Computed values

r2SCAN+rVV10 run on Mn2PdTe6 in P-31m finished: elastic tensor component C11 = 86.0 GPa, elastic tensor component C12 = 31.2 GPa, elastic tensor component C13 = 27.4 GPa, elastic tensor component C33 = 44.8 GPa, elastic tensor component C44 = 13.2 GPa, elastic tensor component C15 = 7.3 GPa
r²SCAN run on Hf4C3S in R-3m finished: elastic tensor component C11 = 409 GPa, elastic tensor component C12 = 97.8 GPa, elastic tensor component C13 = 111 GPa, elastic tensor component C33 = 357 GPa, elastic tensor component C44 = 133 GPa, elastic tensor component C14 = -14.9 GPa
r²SCAN run on Sc6P2S in P21/c finished: elastic tensor component C46 = 0.5 GPa
r²SCAN run on MnFePd4 in Cmmm finished: elastic tensor component C44 = 88.2 GPa, elastic tensor component C55 = 77.2 GPa, elastic tensor component C66 = 80.9 GPa
r²SCAN run on VMoNi2 in P4/mmm finished: elastic tensor component C11 = 302 GPa, elastic tensor component C12 = 243 GPa, elastic tensor component C13 = 177 GPa, elastic tensor component C33 = 371 GPa, elastic tensor component C44 = 152 GPa, elastic tensor component C66 = 169 GPa
r2SCAN+U run on NiAl2O4 in P4_122 finished: elastic tensor component C11 = 409 GPa, elastic tensor component C12 = 114 GPa, elastic tensor component C13 = 167 GPa, elastic tensor component C33 = 337 GPa, elastic tensor component C44 = 145 GPa, elastic tensor component C66 = 93.7 GPa
r²SCAN run on MgTa2O6 in P321 finished: elastic tensor component C11 = 335 GPa, elastic tensor component C12 = 123 GPa, elastic tensor component C13 = 154 GPa, elastic tensor component C33 = 345 GPa, elastic tensor component C44 = 140 GPa, elastic tensor component C14 = 2.8 GPa
r²SCAN run on ordered Sr0.7Ca0.3 in C2/m finished: elastic tensor component C44 = 15.1 GPa, elastic tensor component C55 = 13.8 GPa, elastic tensor component C66 = 15.1 GPa, elastic tensor component C15 = -4.1 GPa, elastic tensor component C25 = 0.1 GPa, elastic tensor component C35 = 3.9 GPa